Simulation summary

* ordered ScZr0.5Ti0.5Co2 (P4/mmm, #123), biaxial ε_∥ = +3.6%, (100) plane: r²SCAN (remark: doubtful) cell parameter along the c axis 6.477 Å, D_calc 6.067 g/cc, average distance from each atom to its closest neighbor 2.674 Å, min. Ti–1NN distance 2.646 Å, d_max from Ti to its first coordination shell 2.770 Å, relative change in the (100) interplanar spacing -2.338 %
* Nb2MoReS8 (P3m1, #156): r2SCAN+rVV10 net spin moment 0.18 Bohr magnetons per atom
* K2Cd2STeSe (Cm, #8), (001)-plane biaxial strain: +1.5%, cell clamped out of plane: PBE0 calculated band gap 2.81 eV
* Co3PtGe4 (C2/m): SevenNet-0 (machine-learned potential) K_0 151 GPa
* TiNi2Si6 (P-3m1, #164), biaxial ε_∥ = -1%, (0001) plane: rev-vdW-DF2 near-Fermi-level density of states (DOS, window half-width ≈ 0.2 eV) 0.392 states/eV per atom
* VCo2 (Immm, #71): GGA-PBEsol Poisson's ratio (Voigt–Reuss–Hill average) 0.326, longitudinal acoustic velocity (polycrystalline average) 6.538 km s⁻¹, polycrystalline shear wave velocity 3.323 km s⁻¹, θ_D^el 500.3 K
* Sr2LaFe3O9 (P-3m1, #164), biaxial ε_∥ = -0.5%, (0001) plane: SevenNet-l3i5 (machine-learned potential) ΔE vs. the undeformed cell 0.391 meV/atom, average in-plane normal stress (+ tensile, − compressive) -1.076 GPa
* Ta5S8 (C2/m): DFT-LDA near-Fermi-level density of states (DOS, window half-width ≈ 0.4 eV) 0.362 states/eV per atom